Simulation summary

At the the study of a defect (r2SCAN, against HSE06's band edges) level, a H interstitial in SrCa2Sb2 (P-3m1, #164) shows a defect formation enthalpy at mid-gap EF under the growth conditions most favourable to the defect of 1.31 eV.

According to the study of a defect (r2SCAN, against HSE06's band edges, with one trapped carrier's self-interaction removed), a Sc-on-Zr substitution in Zr2ON2 (Iba2, #45) has a defect formation enthalpy at mid-gap EF under the growth conditions most favourable to the defect of 1.40 eV, a peak position of the acceptor luminescence band of 2.30 eV and a classical capture barrier of 3.17 eV.

At the the study of a defect (r2SCAN+rVV10, against HSE06's band edges, with one trapped carrier's self-interaction removed) level, a Zn-on-Al substitution in chalcopyrite LiAlTe2 shows a defect formation enthalpy at mid-gap EF under the growth conditions most favourable to the defect of -0.01 eV.

At the the study of a defect (r2SCAN+rVV10, against HSE06's band edges, with one trapped carrier's self-interaction removed) level, an As-on-Se substitution in Li3CaAlTe2Se2 (Pnma, #62) shows a defect formation enthalpy at mid-gap EF under the growth conditions most favourable to the defect of 0.81 eV.

According to the study of a defect (r2SCAN, against HSE06's band edges), the H self-interstitial in KGaH2 (Pnma, #62) has a defect formation enthalpy at mid-gap EF under the growth conditions most favourable to the defect of 1.34 eV.

At the the study of a defect (r2SCAN+rVV10, against HSE06's band edges) level, P on S's site in Li2SiS3 (Cmc21) shows a defect formation enthalpy at mid-gap EF under the growth conditions most favourable to the defect of 0.95 eV.

According to the study of a defect (r2SCAN+rVV10, against HSE06's band edges), a H interstitial in Ba5Te2O11 (C2/m, #12) has a defect formation enthalpy at mid-gap EF under the growth conditions most favourable to the defect of 0.62 eV.

At the the study of a defect (r2SCAN, against HSE06's band edges, with one trapped carrier's self-interaction removed) level, a Li-on-Mg substitution in maricite-type AgMgVO4 shows a defect formation enthalpy at mid-gap EF under the growth conditions most favourable to the defect of -0.08 eV, a peak position of the acceptor luminescence band of 2.34 eV and a classical capture barrier of 1.92 eV.

According to the study of a defect (r2SCAN, against HSE06's band edges), a Zr-on-Ta substitution in Hg2Ta2O7 pyrochlore has a defect formation enthalpy at mid-gap EF under the growth conditions most favourable to the defect of 2.05 eV.

At the the study of a defect (r2SCAN+rVV10, against HSE06's band edges) level, a H interstitial in PbICl (P4/nmm, #129) shows a defect formation enthalpy at mid-gap EF under the growth conditions most favourable to the defect of 1.35 eV.

At the the study of a defect (r2SCAN, against HSE06's band edges) level, a Sc-on-Si substitution in AlSi38BC38N2 (Pm, #6) shows a defect formation enthalpy at mid-gap EF under the growth conditions most favourable to the defect of 2.73 eV, a peak position of the acceptor luminescence band of 1.78 eV and a classical capture barrier of 2.76 eV.

According to the study of a defect (r2SCAN, against HSE06's band edges, with one trapped carrier's self-interaction removed), a Sc-on-Si substitution in 3C-SiC (F-43m, #216) has a defect formation enthalpy at mid-gap EF under the growth conditions most favourable to the defect of 3.36 eV, a defect emission peak energy of 1.12 eV and a classical capture barrier of 0.83 eV.

At the the study of a defect (r2SCAN+rVV10, against HSE06's band edges) level, a Se-on-Br substitution in Li2HfBr6 (R-3, #148) shows a defect formation enthalpy at mid-gap EF under the growth conditions most favourable to the defect of 1.23 eV, an energy of the luminescence band maximum of 1.60 eV and a classical capture barrier of 0.67 eV.

At the the study of a defect (r2SCAN, against HSE06's band edges) level, Al on Ti's site in Ti2ON2 (Iba2) shows a defect formation enthalpy at mid-gap EF under the growth conditions most favourable to the defect of 1.47 eV.

According to the study of a defect (r2SCAN+rVV10, against HSE06's band edges), interstitial H in Re3Se4Br (P21/c) has a defect formation enthalpy at mid-gap EF under the growth conditions most favourable to the defect of 1.90 eV and an E_f(H_i⁺, EF = E_VBM) of 0.83 eV.

According to the study of a defect (r2SCAN+rVV10, against HSE06's band edges), a H interstitial in TlBrCl (I4_1, #80) has a defect formation enthalpy at mid-gap EF under the growth conditions most favourable to the defect of 0.53 eV.